Relaxed structures from a DFT study of Au on Ga's site at the Ga core of the Lomer edge dislocation in GaAs (F-43m)

They can include metastable forms and reference structures, such as a clean host or a free molecule. Learned potentials proposed many of the starting structures, and made any amorphous part.

The defect in the dipole's cell (As280AuGa279, charge -2), relaxed in r2SCAN:
560
Lattice="19.9079 -20.1493 -2.0116 19.9108 20.1493 1.9971 0 0 16.0337" pbc="T T T"
Ga 19.95 -17.998 -0.01
As 22.046 -16.56 -0.011
As 18.089 -16.488 -0.007
Ga 24.439 -12.291 -0.016
Ga 20.449 -12.232 -0.011
Ga 16.548 -12.137 -0.011
Ga 12.634 -11.98 -0.007
As 26.512 -10.896 -0.013
As 22.465 -10.805 -0.011
As 10.617 -10.674 -0.007
As 14.639 -10.673 -0.01
As 18.53 -10.74 -0.014
Ga 8.609 -6.707 0.012
Ga 12.606 -6.682 0.003
Ga 16.477 -6.534 -0.017
Ga 20.372 -6.469 -0.007
Ga 24.392 -6.464 -0.009
Ga 28.486 -6.394 -0.011
Ga 32.562 -6.393 -0.012
As 10.599 -5.414 0.038
As 6.707 -5.252 0.014
As 14.476 -5.184 -0.025
As 18.354 -5.031 -0.006
As 22.324 -5.024 -0.008
As 26.369 -4.979 -0.007
As 34.678 -4.976 -0.015
As 30.524 -4.877 -0.011
Ga 9.375 -1.211 0.049
Ga 5.542 -0.823 -0.001
Ga 15.68 -0.811 0.002
Ga 1.537 -0.736 0
Ga 19.694 -0.735 -0.007
Ga 23.738 -0.697 -0.006
Ga 37.317 -0.693 -0.016
Ga 27.796 -0.628 -0.011
Ga 33.259 -0.626 -0.012
Ga 11.8 -1.183 0.122
As 19.552 -19.397 1.995
Ga 18.309 -15.078 1.996
Ga 22.258 -15.135 1.994
As 24.346 -13.737 1.993
As 20.338 -13.65 1.996
As 16.48 -13.514 1.994
Ga 22.468 -9.362 1.996
Ga 26.506 -9.406 1.993
Ga 10.617 -9.337 2
Ga 14.635 -9.338 2
Ga 18.528 -9.347 1.991
As 8.593 -8.043 2.012
As 12.631 -8.025 2.004
As 16.571 -7.916 1.988
As 20.476 -7.897 1.996
As 24.474 -7.927 1.995
As 28.506 -7.892 1.993
Ga 10.604 -4.041 2.011
Ga 6.824 -3.874 2.007
Ga 14.386 -3.854 2.002
Ga 18.163 -3.618 1.999
Ga 22.137 -3.59 1.996
Ga 26.235 -3.517 1.997
Ga 34.813 -3.515 1.99
Ga 30.525 -3.373 1.993
As 8.774 -2.531 2.015
As 12.426 -2.524 2.045
As 5.11 -2.216 2.003
As 16.11 -2.208 2.002
As 20.05 -2.141 1.997
As 24.065 -2.117 1.999
As 36.984 -2.114 1.988
As 28.222 -2.012 1.994
As 32.827 -2.01 1.993
Ga 8.181 1.914 2.005
Ga 13.057 1.929 2.006
Ga 4.056 2.103 2.004
Ga 17.18 2.107 1.998
Ga 21.194 2.148 1.998
Ga 25.109 2.214 1.994
Ga 35.949 2.217 1.991
Ga 28.793 2.67 1.996
Ga 32.264 2.67 1.99
As 10.619 3.106 2.001
As 6.243 3.471 2.003
As 14.999 3.481 2.002
As 19.1 3.587 2
As 23.056 3.655 1.995
As 26.77 3.928 1.995
As 34.287 3.93 1.99
As 30.528 4.269 1.993
Ga 8.604 7.713 1.998
Ga 12.633 7.718 2.001
Ga 16.71 7.868 2.001
Ga 20.69 7.91 1.996
Ga 24.593 8.005 1.994
Ga 28.512 8.167 1.993
As 10.617 9.237 2
As 14.632 9.257 2.002
As 18.682 9.348 1.998
As 22.606 9.395 1.996
As 26.502 9.466 1.991
Ga 24.621 13.569 2.002
Ga 16.746 13.686 1.998
Ga 20.76 13.676 1.997
As 18.813 15.126 1.998
As 22.777 15.11 1.996
Ga 19.95 -17.996 3.999
As 22.045 -16.559 3.999
As 18.089 -16.485 4.002
Ga 24.439 -12.292 4.003
Ga 20.449 -12.231 4.003
Ga 16.554 -12.143 4.002
Ga 12.636 -11.984 4.004
As 26.512 -10.896 3.998
As 22.466 -10.806 4.004
As 10.618 -10.679 4.004
As 14.645 -10.684 4.003
As 18.531 -10.739 4.002
Ga 8.62 -6.69 4.006
Ga 12.599 -6.678 4.003
Ga 16.498 -6.559 4.002
Ga 20.376 -6.47 4
Ga 24.393 -6.465 3.999
Ga 28.486 -6.394 3.998
Ga 32.562 -6.394 3.997
As 10.604 -5.382 4.005
As 6.713 -5.24 4.006
As 14.502 -5.223 4.003
As 18.357 -5.034 4.002
As 22.326 -5.024 4
As 26.37 -4.978 4.001
As 34.678 -4.977 3.994
As 30.524 -4.877 3.997
Ga 9.383 -1.24 4.005
Ga 11.816 -1.224 4.005
Ga 5.544 -0.821 4.007
Ga 15.675 -0.813 4.003
Ga 1.535 -0.737 4.009
Ga 19.693 -0.735 4.001
Ga 23.736 -0.696 4.002
Ga 37.315 -0.693 3.993
Ga 27.795 -0.627 3.998
Ga 33.258 -0.626 3.997
As 7.741 0.529 4.006
As 13.476 0.535 4.004
As 3.674 0.7 4.008
As 17.552 0.702 4.001
As 21.589 0.748 4.003
As 25.612 0.839 3.999
As 35.443 0.843 3.996
As 29.282 1.334 4.001
As 31.773 1.334 3.995
Ga 10.618 4.633 4.005
Ga 6.405 4.916 4.006
Ga 14.834 4.923 4.003
Ga 18.883 5.01 4.003
Ga 22.834 5.064 3.998
Ga 26.68 5.3 3.999
Ga 34.377 5.303 3.994
Ga 30.529 5.569 3.996
As 8.585 6.211 4.005
As 12.651 6.213 4.004
As 16.8 6.417 4.004
As 20.803 6.49 3.999
As 24.662 6.627 3.997
As 28.519 6.832 3.996
As 32.538 6.835 3.995
Ga 10.616 10.743 4.005
Ga 14.635 10.747 4.005
Ga 18.673 10.793 4.002
Ga 22.596 10.783 4.003
Ga 26.5 10.797 4.004
As 16.666 12.225 4.003
As 24.551 12.202 4.004
As 12.633 12.259 4.005
As 20.663 12.252 4.002
Ga 22.969 16.525 4.001
Ga 19.001 16.558 4.003
As 21.087 18.007 4.001
As 19.554 -19.397 6.004
Ga 18.312 -15.079 6.009
Ga 22.265 -15.139 6.007
As 20.344 -13.653 6.009
As 24.358 -13.75 6.009
As 16.483 -13.515 6.009
Ga 22.466 -9.358 6.006
Ga 26.506 -9.405 6.002
Ga 10.617 -9.337 6.008
Ga 14.634 -9.337 6.005
Ga 18.528 -9.346 6.011
As 8.592 -8.043 5.999
As 12.63 -8.025 6.003
As 16.57 -7.916 6.017
As 20.475 -7.894 6.006
As 24.474 -7.926 6.004
As 28.507 -7.891 6.002
Ga 10.604 -4.04 5.998
Ga 6.824 -3.874 6.004
Ga 14.386 -3.854 6.005
Ga 18.163 -3.618 6.005
Ga 22.137 -3.59 6.003
Ga 26.235 -3.517 6.005
Ga 34.813 -3.515 5.998
Ga 30.525 -3.372 6.002
As 8.774 -2.531 5.995
As 12.426 -2.524 5.964
As 5.111 -2.216 6.01
As 16.11 -2.208 6.004
As 20.05 -2.141 6.005
As 24.065 -2.117 6.007
As 36.984 -2.114 5.997
As 28.222 -2.012 6.002
As 32.827 -2.01 6.002
Ga 8.181 1.914 6.007
Ga 13.057 1.93 6.002
Ga 4.055 2.104 6.012
Ga 17.18 2.108 6.004
Ga 21.194 2.149 6.007
Ga 25.109 2.215 6.003
Ga 35.949 2.219 6
Ga 28.793 2.671 6.005
Ga 32.264 2.672 5.998
As 10.619 3.106 6.009
As 6.242 3.471 6.009
As 14.999 3.481 6.004
As 19.1 3.588 6.007
As 23.057 3.657 6.004
As 26.77 3.929 6.004
As 34.287 3.932 5.999
As 30.528 4.271 6.002
Ga 8.605 7.713 6.012
Ga 12.633 7.717 6.009
Ga 16.709 7.868 6.008
Ga 20.686 7.907 6.004
Ga 24.585 7.994 6.005
Ga 28.513 8.163 6.002
As 10.617 9.237 6.009
As 14.632 9.257 6.009
As 18.68 9.348 6.005
As 22.602 9.389 6.005
As 26.495 9.45 6.003
Ga 24.627 13.576 6.004
Ga 16.746 13.686 6.008
Ga 20.759 13.676 6.006
As 18.812 15.125 6.007
As 22.776 15.111 6.005
Ga 11.801 -1.183 7.888
Ga 19.961 -17.998 8.009
As 22.061 -16.568 8.01
As 18.097 -16.49 8.012
Ga 24.439 -12.29 8.009
Ga 20.45 -12.231 8.013
Ga 16.548 -12.137 8.013
Ga 12.634 -11.98 8.014
As 26.513 -10.896 8.006
As 22.465 -10.804 8.011
As 10.617 -10.674 8.016
As 14.639 -10.673 8.016
As 18.53 -10.74 8.016
Ga 8.609 -6.707 8
Ga 12.606 -6.682 8.004
Ga 16.478 -6.534 8.022
Ga 20.372 -6.468 8.009
Ga 24.392 -6.463 8.008
Ga 28.486 -6.394 8.007
Ga 32.563 -6.393 8.006
As 10.599 -5.414 7.971
As 6.707 -5.252 7.997
As 14.477 -5.185 8.031
As 18.353 -5.03 8.01
As 22.324 -5.023 8.008
As 26.37 -4.978 8.009
As 34.679 -4.976 8.003
As 30.524 -4.877 8.006
Ga 9.376 -1.21 7.961
Ga 5.542 -0.822 8.014
Ga 15.68 -0.812 8.003
Ga 1.537 -0.735 8.017
Ga 19.694 -0.735 8.009
Ga 23.738 -0.696 8.011
Ga 37.317 -0.692 8.001
Ga 27.796 -0.627 8.006
Ga 33.259 -0.625 8.006
As 7.728 0.542 8.014
As 13.489 0.537 7.994
As 3.676 0.701 8.018
As 17.556 0.704 8.007
As 21.591 0.748 8.011
As 25.613 0.839 8.007
As 35.445 0.844 8.005
As 29.284 1.333 8.009
As 31.774 1.335 8.003
Ga 10.63 4.627 8.018
Ga 6.421 4.896 8.027
Ga 14.837 4.92 8.011
Ga 18.886 5.011 8.011
Ga 22.836 5.064 8.01
Ga 26.681 5.3 8.009
Ga 34.379 5.302 8.004
Ga 30.531 5.569 8.007
As 8.593 6.205 8.017
As 12.655 6.213 8.011
As 16.802 6.415 8.01
As 20.805 6.49 8.009
As 24.664 6.627 8.012
As 28.52 6.832 8.008
As 32.54 6.835 8.007
Ga 10.617 10.743 8.014
Ga 14.635 10.745 8.014
Ga 18.672 10.79 8.011
Ga 22.595 10.782 8.008
Ga 26.499 10.796 8.003
As 16.665 12.224 8.012
As 24.55 12.202 8.003
As 12.634 12.258 8.014
As 20.661 12.25 8.01
Ga 22.969 16.525 8.009
Ga 19.001 16.559 8.011
As 21.087 18.007 8.01
As 8.76 -2.573 9.924
As 12.309 -2.46 9.862
As 19.581 -19.402 10.012
Ga 18.312 -15.079 10.015
Ga 22.266 -15.139 10.012
As 20.345 -13.655 10.015
As 24.357 -13.746 10.011
As 16.482 -13.516 10.015
Ga 22.464 -9.356 10.014
Ga 26.505 -9.404 10.01
Ga 10.616 -9.328 10.019
Ga 14.624 -9.324 10.019
Ga 18.521 -9.338 10.019
As 8.602 -8.017 10.023
As 12.621 -8.005 10.022
As 16.562 -7.905 10.025
As 20.471 -7.892 10.015
As 24.472 -7.925 10.012
As 28.506 -7.891 10.01
Ga 10.59 -4.076 9.957
Ga 6.796 -3.897 9.999
Ga 14.315 -3.767 10.021
Ga 18.152 -3.614 10.011
Ga 22.133 -3.589 10.011
Ga 26.235 -3.517 10.013
Ga 34.814 -3.515 10.007
Ga 30.526 -3.372 10.01
As 5.113 -2.213 10.021
As 16.107 -2.195 10.013
As 20.047 -2.142 10.012
As 24.065 -2.118 10.015
As 36.988 -2.113 10.006
As 28.223 -2.013 10.01
As 32.829 -2.01 10.01
Ga 8.243 1.884 10.035
Ga 13.097 1.874 10.032
Ga 4.08 2.099 10.024
Ga 17.188 2.107 10.014
Ga 21.2 2.147 10.016
Ga 25.113 2.214 10.012
Ga 35.955 2.218 10.009
Ga 28.796 2.669 10.014
Ga 32.268 2.671 10.007
As 10.648 3.095 10.017
As 6.279 3.44 10.032
As 15.002 3.475 10.008
As 19.107 3.588 10.014
As 23.06 3.656 10.013
As 26.773 3.928 10.013
As 34.291 3.93 10.008
As 30.531 4.269 10.01
Ga 8.606 7.712 10.019
Ga 12.635 7.714 10.018
Ga 16.709 7.861 10.018
Ga 20.689 7.908 10.014
Ga 24.592 8.004 10.016
Ga 28.512 8.167 10.012
As 10.619 9.235 10.018
As 14.633 9.255 10.018
As 18.679 9.344 10.015
As 22.605 9.394 10.015
As 26.501 9.466 10.016
Ga 24.621 13.568 10.005
Ga 16.746 13.686 10.016
Ga 20.76 13.676 10.014
As 18.813 15.125 10.016
As 22.777 15.11 10.013
Ga 19.961 -17.998 12.015
As 22.062 -16.569 12.012
As 18.097 -16.49 12.018
Ga 24.439 -12.29 12.013
Ga 20.45 -12.231 12.018
Ga 16.548 -12.138 12.018
Ga 12.632 -11.981 12.02
As 26.513 -10.896 12.013
As 22.465 -10.804 12.017
As 10.616 -10.673 12.021
As 14.638 -10.675 12.019
As 18.53 -10.741 12.018
Ga 8.638 -6.664 12.022
Ga 12.589 -6.649 12.02
Ga 16.461 -6.51 12.019
Ga 20.367 -6.464 12.017
Ga 24.389 -6.462 12.016
Ga 28.485 -6.393 12.015
Ga 32.562 -6.393 12.013
As 10.61 -5.328 12.021
As 6.717 -5.231 12.022
As 14.457 -5.15 12.02
As 18.348 -5.023 12.019
As 22.32 -5.021 12.016
As 26.368 -4.978 12.018
As 34.679 -4.977 12.01
As 30.524 -4.877 12.014
Ga 9.428 -1.571 12.022
Au 11.943 -1.306 12.021
Ga 5.64 -0.837 12.023
Ga 15.756 -0.798 12.02
Ga 1.573 -0.738 12.025
Ga 19.724 -0.732 12.018
Ga 23.75 -0.696 12.019
Ga 37.331 -0.693 12.009
Ga 27.801 -0.628 12.015
Ga 33.265 -0.625 12.014
As 7.944 0.432 12.023
As 13.628 0.535 12.021
As 3.745 0.682 12.024
As 17.616 0.715 12.018
As 21.615 0.749 12.02
As 25.624 0.839 12.016
As 35.457 0.841 12.013
As 29.288 1.331 12.017
As 31.779 1.334 12.011
Ga 10.628 4.621 12.022
Ga 6.418 4.902 12.023
Ga 14.835 4.906 12.02
Ga 18.886 5.006 12.021
Ga 22.837 5.063 12.017
Ga 26.681 5.3 12.017
Ga 34.379 5.302 12.012
Ga 30.53 5.568 12.014
As 8.593 6.205 12.022
As 12.656 6.207 12.021
As 16.798 6.407 12.022
As 20.804 6.489 12.018
As 24.664 6.628 12.018
As 28.52 6.832 12.016
As 32.539 6.834 12.014
Ga 10.617 10.743 12.022
Ga 14.636 10.745 12.022
Ga 18.673 10.789 12.018
Ga 22.601 10.787 12.019
Ga 26.511 10.813 12.02
As 16.666 12.223 12.02
As 24.556 12.21 12.016
As 12.634 12.258 12.022
As 20.663 12.25 12.018
Ga 22.97 16.525 12.018
Ga 19.003 16.559 12.02
As 21.091 18.009 12.019
As 19.554 -19.398 14.019
Ga 18.312 -15.08 14.022
Ga 22.266 -15.141 14.015
As 20.345 -13.656 14.02
As 24.359 -13.75 14.013
As 16.482 -13.516 14.021
Ga 22.463 -9.356 14.02
Ga 26.505 -9.404 14.017
Ga 10.615 -9.328 14.024
Ga 14.624 -9.324 14.019
Ga 18.521 -9.338 14.017
As 8.602 -8.017 14.021
As 12.621 -8.005 14.019
As 16.562 -7.905 14.013
As 20.471 -7.891 14.02
As 24.472 -7.925 14.02
As 28.506 -7.891 14.018
Ga 6.796 -3.897 14.046
Ga 14.314 -3.766 14.019
Ga 18.152 -3.615 14.026
Ga 22.133 -3.589 14.022
Ga 26.234 -3.518 14.022
Ga 34.814 -3.515 14.014
Ga 30.526 -3.373 14.018
As 5.113 -2.213 14.025
As 16.107 -2.195 14.026
As 20.046 -2.142 14.023
As 24.065 -2.119 14.024
As 36.988 -2.114 14.013
As 28.223 -2.014 14.019
As 32.829 -2.01 14.017
Ga 8.243 1.884 14.01
Ga 13.097 1.874 14.01
Ga 4.08 2.098 14.025
Ga 17.188 2.107 14.023
Ga 21.2 2.148 14.024
Ga 25.113 2.214 14.02
Ga 35.955 2.217 14.017
Ga 28.796 2.669 14.021
Ga 32.268 2.671 14.016
As 10.649 3.095 14.027
As 6.279 3.44 14.015
As 15.002 3.475 14.033
As 19.107 3.588 14.028
As 23.061 3.656 14.022
As 26.773 3.928 14.021
As 34.291 3.929 14.016
As 30.531 4.269 14.018
Ga 8.606 7.712 14.024
Ga 12.635 7.714 14.025
Ga 16.709 7.861 14.025
Ga 20.689 7.908 14.022
Ga 24.592 8.003 14.022
Ga 28.513 8.166 14.019
As 10.619 9.235 14.025
As 14.633 9.255 14.026
As 18.68 9.344 14.022
As 22.605 9.394 14.022
As 26.501 9.464 14.02
Ga 24.631 13.58 14.02
Ga 16.747 13.686 14.024
Ga 20.761 13.675 14.022
As 18.814 15.125 14.023
As 22.778 15.11 14.021
Ga 10.59 -4.077 14.086
As 8.76 -2.573 14.119
As 12.308 -2.459 14.181
As 7.728 0.542 16.031
As 13.489 0.536 16.047
As 3.676 0.701 16.032
As 17.556 0.704 16.029
As 21.59 0.747 16.029
As 25.613 0.838 16.024
As 35.445 0.843 16.021
As 29.284 1.332 16.026
As 31.774 1.333 16.019
Ga 10.63 4.628 16.026
Ga 6.421 4.896 16.02
Ga 14.837 4.92 16.029
Ga 18.887 5.011 16.03
Ga 22.837 5.065 16.025
Ga 26.681 5.3 16.025
Ga 34.378 5.302 16.019
Ga 30.53 5.568 16.022
As 8.593 6.205 16.028
As 12.655 6.213 16.031
As 16.802 6.416 16.033
As 20.806 6.491 16.027
As 24.665 6.628 16.025
As 28.52 6.832 16.023
As 32.539 6.834 16.021
Ga 10.617 10.743 16.029
Ga 14.635 10.745 16.03
Ga 18.674 10.79 16.026
Ga 22.601 10.787 16.025
Ga 26.511 10.813 16.02
As 16.666 12.224 16.028
As 24.556 12.211 16.024
As 12.634 12.258 16.029
As 20.663 12.251 16.026
Ga 22.97 16.524 16.024
Ga 19.003 16.559 16.027
As 21.091 18.009 16.026
